Calculated properties

Formula, Symmetry, System, Method, Calculated bandgap energy [eV]
K4AgCl5, "R-3m, no. 166", -, PBEsol0, 5.10
ThSeF2, Pmmn, on the lattice of ThSF2, DFT-LDA, 2.08
MgBeZnTe3, Imm2, -, HSE, 2.83
Ba3Tl2O5Se, "P4/mmm, no. 123", -, HSE, 0.00